According to DFT (r2SCAN), ordered In0.5Al0.5Sb (P3m1) has a volume of 32.2 Å³/atom.
At the MACE-MPA-0 (machine-learned potential) level, PbSnPBi (R3m) shows a volume of 34.3 Å³/atom.
At the MACE-MPA-0 (machine-learned potential) level, NiWTi2Si4 (Pm) (-3% (100) biaxial strain) shows a volume of 13.4 Å³/atom.
According to DFT (PBE), Sr2CP2Cl2 (C2/m) (-3% biaxial strain in the (001) plane) has a volume of 27.0 Å³/atom.
At the DFT (PBE) level, AlSn2N (P63/mmc) shows a volume of 19.1 Å³/atom.
At the PET-OMat-S (machine-learned potential) level, CoMnC2O6 (R-3) (remark: not the ground state) shows a volume of 10.2 Å³/atom.
At the DFT (LDA) level, ordered CaMg1.75Zn0.25 (Amm2) (+1% (001) biaxial strain) shows a volume of 25.3 Å³/atom.
At the PBE+D3(BJ) level, SnHfSe4 (P-3m1) shows a volume of 25.0 Å³/atom.
According to MACE-MPA-0 (machine-learned potential), Al2VTaSc2As2 (Pm) (P = 3 GPa) has a volume of 16.8 Å³/atom.
At the DFT (r2SCAN) level, L10 iron palladium (P4/mmm) shows a volume of 13.7 Å³/atom.
At the DFT (PBEsol) level, Ni2BaGeAs (C2/m) (C2/m configuration, 56% heteroatomic pairs) shows a volume of 19.5 Å³/atom.
According to PET-OMat-S (machine-learned potential), NbVO4 (Cmmm) has a volume of 11.6 Å³/atom.
At the revPBE level, ordered Ge0.25Si0.75 (P-3m1) shows a volume of 21.6 Å³/atom.
At the DFT (LDA) level, Li2LuCl5 (I4/m) (-0.75% uniaxial strain along [110]) shows a volume of 21.2 Å³/atom.
At the PBE+D3(BJ) level, TaHfSe4 (C2/m) (-3% (001) biaxial strain) shows a volume of 21.4 Å³/atom.
According to DFT (PBEsol), ordered Sn0.2Ge0.4Si0.4 (Cm) has a volume of 23.7 Å³/atom.